At the r2SCAN+rVV10 level, O on Se's site in free-standing monolayer WSe2 (2H) under 4% biaxial tension shows a preferred charge state when the Fermi level lies at the middle of the band gap of 0.00 e.

At the rev-vdW-DF2 level, the Cu adatom defect in free-standing monolayer h-BN shows a preferred charge state when the Fermi level lies at the middle of the band gap of 0.00 e.

At the dielectric-dependent range-separated hybrid r2SCAN level, Cl adsorbed on free-standing single-layer 2H-MoS2 shows a preferred charge state when the Fermi level lies at the middle of the band gap of 0.00 e, a maximum stable defect charge q_max of 1 e and a minimum stable defect charge q_min of -1 e.

According to rev-vdW-DF2, Nb on Mo's site beside a vacancy of Te in free-standing monolayer 2H-MoTe2 has a preferred charge state when the Fermi level lies at the middle of the band gap of -1 e.